{"compound": "Pd2InSn", "space_group": "P4/mmm", "method": "MACE-MPA-0 (machine-learned potential)", "remark": "doubtful: the cell is unstable against strain in DFT", "elastic constant C11 [GPa]": 118.8, "elastic constant C12 [GPa]": 73.15, "elastic constant C13 [GPa]": 79.44, "elastic constant C33 [GPa]": 91.40, "elastic constant C44 [GPa]": -10.42}